Calculated properties

pyrite-type SnO2 [Pa-3], +1% uniaxial strain along [111], other dimensions held
functional: DFT-HSE06
mean nearest-neighbour distance: 2.080 Å
minimum distance from Sn to its nearest neighbors: 2.077 Å
longest Sn bond length in the first coordination shell: 2.093 Å

ordered CdSe0.75Te0.25 [P3m1]
functional: PBEsol+D3(BJ)
remark: doubtful: it includes the strain energy of another functional's geometry
E_form: -0.40 eV atom⁻¹

Na2CdSiS3Te [Cm]
functional: rev-vdW-DF2
remark: doubtful: it includes the strain energy of another functional's geometry
E_form: -0.83 eV atom⁻¹

CrB-type ScSi
functional: DFT-r2SCAN
mean atomic volume: 18.1 Å3/atom

CuIn2SbSe2 [I-4m2]
functional: SOGGA
elastic stiffness constant C44: 25.49 GPa
Poisson's ratio (Voigt–Reuss–Hill average): 0.347
vL (polycrystal): 3.720 km/s
polycrystalline transverse sound velocity: 1.799 km/s
ΘD (elastic): 200.5 K

Rb2HgSe [Fm-3m]
functional: M06-SX
computed E_gap: 2.73 eV

Ag10PtAu [Fmmm]
functional: DFT-HSE06
mean atomic volume: 17.4 Å3/atom

ZrSi2C3 [Imm2]
functional: DFT-PBEsol
mean atomic volume: 12.0 Å3/atom

SnHfSi2O7 [C2]
functional: DFT-r2SCAN
D_calc: 5.548 g/cc
mean nearest-neighbour distance: 1.723 Å
cell parameter a: 7.013 Å
b: 8.668 Å
unit cell dimension c: 4.661 Å
conventional unit cell angle β: 100.5 °

GaSH [P-6m2]
functional: DFT (LDA)
N(E) within ~0.2 eV of EF: 0.301 states/eV per atom
average band velocity magnitude at EF: 7.273 10⁵ m/s

ordered CsAuZn0.5Hg0.5Te2 [C222]
functional: DFT-r2SCAN
mh* (harmonic average over directions): 0.606 m_0
maximum zone-centre vibrational frequency of the computational cell: 191.0 1/cm
CsAuHgTe2–CsAuZnTe2 mixing energy (Cmme endmembers as reference): 3.127 meV per atom

cubic BaSnO3
functional: DFT-HSE06
computed E_gap: 2.58 eV
measured: band gap = 3.1 eV (perovskite)